First-principles data

| formula | symmetry | system | theory | result |
|---|---|---|---|---|
| orthorhombic MgRuGa | Amm2, #38 | - | HSE06 | calculated energy band gap 0.0 eV |
| WMoRu5Co | Amm2 | Ga substituting for Co, 1 in 4 | HSE06 | ΔE_sub -1.4 eV |